{"compound": "surface reaction WOCl4_ad → WOCl3_ad + Cl_ad on Si-terminated WSi2(112) (tetragonal phase) in the presence of 18.5 coadsorbed W per nm²", "system": "surface cell area 1.24 nm²", "method": "rev-vdW-DF2", "remark": "this method missed its lab check on clean surfaces' barriers; an adsorbed state may be short-lived; it may split as it lands; the layer is metastable; further bonds break past the saddle", "forward barrier E_a,fwd, referenced to the adsorbed reactant [eV]": 0.12}
{"compound": "amorphous Si2N2O with 1.7 NH2, 3.4 OH and 3.4 NH per nm²", "system": "etch step (*NH)2(*O)Si(OH) + HF(g) + NH3(g) → (*NH)2(*O)SiF + H2O(g) + NH3(g) (HF replacing OH, with NH3 as the proton's relay), at the Si that starts bonded to O at 1.62, O at 1.66, N at 1.70 and N at 1.73 Å, whose 1.62 Å bond breaks, 1.18 nm² cell", "method": "rev-vdW-DF2//r2SCAN+rVV10", "remark": "r2SCAN+rVV10 missed its lab check on barriers; a higher saddle may lie on the way; its edge-sharing tetrahedra may be unusually reactive; one patch of a glass that a learned potential made; one site of one small amorphous model; the saddle covers only a later part of the step; the saddle covers only part of the step; the surface is metastable, as it has a lower form", "reverse barrier from the adsorbed products [eV]": 0.62}
{"compound": "gaseous Co(CO)2(NO)(py)", "system": "name: dicarbonyl(nitrosyl)(pyridine)cobalt", "method": "ωB97M-V without VV10//ωB97X-D3(BJ)", "remark": "not checked against measurements; spin-contaminated", "average static electronic dipole polarizability [Å³]": 21.0}
{"compound": "dissociation of adsorbed SiH4 into adsorbed SiH3 and H on the Ni-covered, Si-terminated NiSi2(111) surface (13.0 Ni nm⁻²)", "system": "surface cell area 1.15 nm²", "method": "optB88-vdW//rev-vdW-DF2", "remark": "not checked against measurements", "reaction energy for separately adsorbed reactants and products [eV]": -0.29}
{"compound": "molybdenum", "space_group": "Im-3m, #229", "system": "Sb_Mo", "method": "DFT-r2SCAN", "remark": "not checked against measurements", "dissolution energy of Sb, referenced to bulk Sb [eV]": 0.70}
{"compound": "CH3CH(CH3)NH on the Ni/Si-terminated NiSi(010) surface (b < a < c setting)", "method": "RPBE//rev-vdW-DF2", "remark": "the same calculation in rev-vdW-DF2 missed its lab check", "energy of formation from CH4(g), NH3(g) and H2(g) [eV]": 2.10}
{"compound": "diamond-cubic Ge", "space_group": "Fd-3m", "system": "Al on Ge's site next to interstitial Li, at the measured lattice, charge 0, C3v symmetry, local vibrational mode: the 3rd highest of 4, 2-fold degenerate", "method": "DFT-r2SCAN", "isotope shift Δω of the harmonic mode frequency for the ⁶Li defect relative to the ⁷Li defect [cm⁻¹]": 0.8}
{"compound": "periodic bulk crystal of La2O3", "space_group": "P-3m1", "system": "etch reaction 1/2 La2O3(s) + 3 CH3COOH(g) → La(CH3COO)3(g) + 1.5 H2O(g)", "method": "rev-vdW-DF2//r2SCAN+rVV10", "remark": "only r2SCAN+rVV10 has a lab check's verdict", "overall reaction energy per atom removed [eV]": 0.05}
{"compound": "wet-etch step in which H3PO4 in water breaks the Al-P bond of the AlP cluster model AlCl2(H2O)-PH2", "system": "3 added explicit waters, c(etchant) = 1 mol/L, via initial addition of the new group to the metal", "method": "r2SCAN-D4/SMD//B3LYP-D4", "remark": "this method missed its lab check; no saddle was found, so a constrained structure stands in for it; in ωB97M-V/SMD it lies below a neighboring minimum, so is no barrier from that side; includes the metal's uptake of water; the metal may hold too few waters", "ΔG‡ of TS4 (Al–P bond scission) measured from the separated reactants at 25 °C [kJ mol⁻¹]": -100.4}
{"compound": "Co(tmeda)Cl2 + AlH(CH3)2 → CoH(tmeda)Cl + Al(CH3)2Cl ligand-transfer reaction in the gas phase", "system": "tmeda: tetramethylethylenediamine", "method": "ωB97X-D3(BJ)", "S(products) − S(reactants) at 298 K and 1 bar [J/(mol K)]": 10.9, "ΔZPVE from reactants to products [kJ mol⁻¹]": -1.0}
{"compound": "adsorbate-free β-Si3N4(0001)", "system": "N atom (in C8H19N2Si; bonded to C and Si, and to Si of the surface; N-C 1.49 Å, N-Si 1.75 Å, N-surface Si 1.71 Å) of reacted SiH2(NHtBu)2 (split into C8H19N2Si (on N and Si), H (on Si) and 2 × H (on N)), 0.67 nm⁻² coverage", "method": "PBEsol ΔSCF on r2SCAN+rVV10 geometries", "remark": "not checked against measurements; the surface is metastable, as it has a lower form; other products may be lower", "core-level N 1s binding-energy shift (relative to N bonded to H, C and Si in gaseous SiH2(NHtBu)2) [eV]": -0.47}
{"compound": "4H-silicon carbide", "space_group": "P63mc, #186", "system": "Nb_Si, 4H polytype, charge 0, spin 1/2, on the quasi-cubic site of Si, about C1 symmetry, nucleus: Si with 4 C at 1.86 to 1.91 Å, 3.03 Å from the atom with the most spin", "method": "PBEsol on HSE06 geometries", "remark": "not fully relaxed", "local spin population from Voronoi analysis [electrons]": 0.019}
{"compound": "Si0.5Ge0.5(100) with all dimers as OH–Si–Ge–H, alternating in orientation along the row", "system": "surface O atom (bonded to H, and to Si of the adsorbate; donating an H bond to O; 0.3 Å above the adsorbate-free surface's top heavy atom) beside reacted SiHCl3 (split into Cl3HOSi (with OH from the slab, with no bond to the surface) and H (on Si)), 0.82 nm⁻² coverage", "method": "HSE06 ΔSCF on r2SCAN+rVV10 geometries", "remark": "its lab check passed, but had no case like this; one random arrangement of the alloy; other products may be lower", "O 1s BE (vs. E_vac of the adsorbate-free surface, one-point calibration to experiment) [eV]": 536.92}
{"compound": "(110)-oriented CuCl surface", "system": "reaction Cu* + PMe3(g) → Cu(PMe3)* at a top Cu atom (originally bonded to 3 Cl), 1.60 nm² surface cell", "method": "RPBE//r2SCAN+rVV10", "remark": "not checked against measurements; the whole slab distorted, so it may not be the real surface", "ligand-uptake reaction energy [eV]": -0.68}
{"compound": "wurtzite GaN", "space_group": "P63mc", "system": "Ca on Ga's site next to Cd on Ga's site, net spin 1 μB at charge -1 and 0 μB at charge -2, in a metastable form at charge -2", "method": "HISS", "remark": "the pair isn't bound at some charges; such values missed their lab check", "emission FWHM at 0 K for electron capture in charge state -1 [eV]": 0.41, "spectral width of the emission at T = 0 K (h⁺ capture, initial q = -2) [eV]": 0.38}
{"compound": "ZrSiO4", "space_group": "I41/amd", "system": "vacancy of Zr, charge -1, spin 1/2, about C1 symmetry, nucleus: Zr with 8 O at 1.98 to 2.38 Å, 2.38 Å from the atom with the most spin", "method": "DD-PBE0 on HSE06 geometries", "remark": "this charge is never the stable one; the state is in doubt; the isotropic part is numerically unsure by about 3 MHz; the isotropic part lacks core polarization", "isotropic component of the ⁹¹Zr hyperfine tensor [MHz]": 7.37}
{"compound": "defect complex of an oxygen vacancy and an added nitrogen atom near the a-Al2O3/a-InGaZnO4 heterointerface", "system": "d_int = 0.2 Å (in a-InGaZnO4, from interface #1)", "method": "DFT-HSE06", "remark": "one site in one model; a lower structure may be missing; the defect moves or rebonds away from this site; includes a wider rearrangement of the stack; its depth differs with its charge; not checked against measurements", "energy of reaction for passivation, atoms referenced to N2 molecules, Fermi energy at midgap of a-InGaZnO4 (negative = exothermic) [eV]": -0.79, "defect passivation energy using NH3 precursor, 3/2 H2 released, mid-gap Fermi level of amorphous InGaZnO4 (negative = energy released) [eV]": 0.32}
{"compound": "Si-Si bond cleavage in Si(SiH3)F2-SiH3 (a cluster model of silicon) by HF2⁻ in aqueous solution", "system": "4 additional explicit H₂O, etchant at 1 mol L⁻¹, associative reaction path", "method": "ωB97M-V/SMD//B3LYP-D4", "remark": "this method missed its lab check", "Gibbs free energy barrier at 25 °C (largest rise from the reactants or any preceding minimum) [kJ mol⁻¹]": 50.2, "log10 of the per-bond transition state theory rate in s⁻¹ at 25 °C in 1 M etchant": 4.0, "log k_2 (Eyring, per bond, k_2 in M⁻¹ s⁻¹, 25 °C, infinite dilution)": 4.3}
{"compound": "diffusion of the pair of substitutional Mn and a vacancy on Si sites along the coincidence interface of tetragonal MoSi2(110) with Ti-terminated TiN(111)", "system": "matched at 4:9 surface cells, rotated by 0.1°, TiN strained by 0.9% and 0.6%", "method": "RPBE", "remark": "the same calculation in r2SCAN missed its lab check; an idealized interface", "E_seg relative to the same defect in bulk MoSi2 (negative = bound) [eV]": -1.29}
{"compound": "the fourth transition state in the aqueous cleavage of the Si-Sb bond of SiF3-SbH2 (a cluster model of antimony-doped silicon) by OH⁻", "system": "3 further explicit waters, etchant at 1 mol/L, associative path; at this point: H transfer", "method": "ωB97M-V/SMD//B3LYP-D4", "net atomic charge of the silicon centre from intrinsic atomic orbitals [e]": 2.05, "IAO atomic charge on the departing Sb atom [e]": -0.28}
{"compound": "diffusion of the interstitial O along the coincidence interface of Si-terminated CoSi2(111) with Ta-terminated WC-type TaN(0001)", "system": "7:12 heterointerface supercell, azimuthal angle 10.9°, misfit strain of -2.2% and -2.2% accommodated in TaN", "method": "DFT-r2SCAN", "remark": "this method missed its lab check; an idealized interface", "migration barrier along [-101] [eV]": 1.92, "migration barrier along [1-21] [eV]": 1.92, "minimum migration barrier over directions, relative to the bulk value [eV]": 0.77, "migration barrier in the easiest direction minus the bulk's, plus the segregation energy [eV]": -0.79}
{"compound": "C vacancy with added 2 H near the interface of nitrided SiO2 on the polar faces of 4H-SiC", "system": "interface 1 of nitrided SiO2 on Si-face 4H-SiC (0001), 3.8 Å into the 4H-SiC", "method": "DFT-HSE06", "remark": "one site in one model; not checked against measurements", "binding energy (positive if bound) relative to 2 free H atoms (Fermi level at mid-gap of 4H-SiC) [eV]": 4.76, "binding energy (positive if bound) relative to 2 free H atoms (Fermi level at the CBM of 4H-SiC) [eV]": 4.00}
{"compound": "aqueous-phase reaction Si(OH)3-Si(SiH3)(GeH3)2 + H2O (Si–Si cleavage, SiGe cluster model)", "system": "in neat water with 3 additional explicit waters, associative route", "method": "ωB97M-V/SMD//B3LYP-D4", "remark": "this method missed its lab check", "Gibbs free energy barrier at 25 °C (largest rise from the reactants or any preceding minimum) [kJ mol⁻¹]": 83.9, "log10(k_Eyring/s⁻¹) per bond at 25 °C in pure water": -1.9}
{"compound": "Si", "space_group": "P63/mmc", "system": "hexagonal-diamond structure, in tension along [2-1-10], other stresses relaxed", "method": "DFT-PBEsol", "true axial stress σ_t under 15% tensile strain [GPa]": 16.3, "true axial stress σ_t under 17.5% tensile strain [GPa]": 17.4, "true axial stress σ_t under 19.1% tensile strain [GPa]": 17.8, "true axial stress σ_t under 20% tensile strain [GPa]": 17.7, "true axial stress σ_t under 20.6% tensile strain [GPa]": 17.5, "true axial stress σ_t under 20.9% tensile strain [GPa]": 17.2}
{"compound": "a-GaZnO (Ga:Zn = 1:2)", "system": "H atom (neighbours Zn at 1.70 Å (which has 3 O), Zn at 1.73 Å (2 O); nearest O at 2.75 and 2.79 Å) at an O vacancy holding two H (charge 0; as two H on metals; the missing O was bonded to 4 Zn; nearest metals Zn at 1.6 Å, Zn at 1.8 Å, Zn at 2.3 Å, Zn at 2.6 Å and Zn at 3.4 Å)", "method": "DFT-r2SCAN", "remark": "such values missed their lab check, which had only other elements; a learned potential made the glass", "electric quadrupole coupling constant C_Q of the ²H nucleus [MHz]": 0.054, "asymmetry η_Q of the quadrupole coupling tensor": 0.43}
{"compound": "the aqueous cleavage of the Si-Ge bond of SiH(GeH3)2-GeH3 (a cluster model of SiGe) by acid hydrolysis with H3O⁺", "system": "3 further explicit waters, etchant at 1 mol/L, direct path with no adduct", "method": "ωB97M-V/SMD//B3LYP-D4", "remark": "this method missed its lab check; probably too high, as the hydronium must stay beside the bond; ωB97M-V's barriers for Ge and SiGe are far above those from measured etch rates", "electronic part (gas phase) of the Gibbs activation barrier at 25 °C [kJ mol⁻¹]": 213.7, "solvation part of ΔG_act (continuum model, T = 25 °C) [kJ mol⁻¹]": -100.3, "ZPE contribution to ΔG‡ at 25 °C [kJ mol⁻¹]": -1.5, "ΔH‡_thermal (25 °C, excl. ZPE) [kJ mol⁻¹]": -4.0, "entropy correction (-TΔS) to the Gibbs activation energy at 25 °C [kJ mol⁻¹]": 62.9}
{"compound": "polar o-phase HfO2 (Pca21, No. 29) with Se at an anion-site fraction of 3.12%", "system": "shift-across path via Pbcm (O crosses the cation planes), homogeneous reversal, Hf32O62Se2 cell, zero stress", "method": "r2SCAN+rVV10", "transition-state cell volume normalized per cation site [Å³]": 33.37, "calculated E_gap (at the transition state) [eV]": 2.67}
{"compound": "a-InGaZnO (In:Ga:Zn = 2:1:3)", "system": "O atom (of those within 4 Å) whose 1s level changes most at an O vacancy (charge +2)", "method": "HSE06 ΔSCF on r2SCAN geometries", "remark": "not checked against measurements; a learned potential made the glass; some sites include a lasting rearrangement of the glass", "1σ of the O 1s CLS (N = 30 sites) [eV]": 0.43}
{"compound": "MgO", "space_group": "Fm-3m", "system": "N on O's site next to N on O's site, charge +2, spin 1, about D2h symmetry, nucleus: N with 1 N at 1.30 Å and 4 Mg at 2.03 to 2.32 Å, part of the defect and with the most spin, mean of 2 alike", "method": "PBEsol on HSE06 geometries", "¹⁴N Fermi contact hyperfine constant [MHz]": 5.01, "¹⁴N dipolar HFCC A_dip (A∥ = A_iso + 2A_dip) [MHz]": -10.6, "¹⁴N quadrupole coupling constant e²qQ/h [MHz]": 1.79, "local spin population from Voronoi analysis [electrons]": 0.809}
{"compound": "indium antimonide", "space_group": "F-43m, #216", "system": "Li interstitial at the (111) intrinsic stacking fault, charge state +1, relative to its most stable bulk site on the lower-energy side of the polar fault", "method": "r2SCAN (VASP)", "remark": "not checked against measurements; uncertain by about 0.005 eV from the potential step across the fault", "site energy E_site for a position adjacent to 4 In and 6 Sb, offset 9.0 Å from the middle of the fault toward the cation-polar face [eV]": 0.159}
{"compound": "CCHCHCHC(ads) → CCHCHCC(ads) + H(ads) on Al-terminated D023-ZrAl3(110)", "method": "rev-vdW-DF2", "remark": "this method missed its lab check", "forward barrier E_a,fwd, referenced to the adsorbed reactant [eV]": 1.01}
{"compound": "CdTe (F-43m) with In replacing 1.56% of the Cd atoms (2.3×10²⁰ cm⁻³)", "system": "non-SOC calculation, ordered array of charge-neutral dopants, undoped r2SCAN+rVV10 cell parameters", "method": "LAK on r2SCAN geometries", "remark": "the same calculation in HSE06 missed its lab check; its carriers are neither clearly free nor bound", "calculated doped-minus-undoped band gap difference using the host-like band edges [eV]": -0.064}